{"formula": "Mo diffusion along the (21-31) twin boundary in hcp Ru", "xc": "RPBE", "remark": "the same calculation in r2SCAN missed its lab check", "segregation energy from its most stable site in bulk Ru (negative if bound) [eV]": -0.27}
{"formula": "non-crystalline In–Ga–Zn oxide with [In]:[Ga]:[Zn] = 1:4:1", "case": "O atom (bonded to 1 In, 2 Ga and 1 Zn; 3.62 Å from the defect) at an O vacancy holding one H (charge +1; as H on metal; the missing O was bonded to 2 Ga and 1 Zn; nearest metals Ga at 1.7 Å, Ga at 2.2 Å, Zn at 2.7 Å, Ga at 2.9 Å and Ga at 3.5 Å)", "xc": "HSE06 on r²SCAN geometries", "remark": "such values missed their lab check; a learned potential made the glass", "quadrupole coupling C_Q of ¹⁷O [MHz]": 5.19}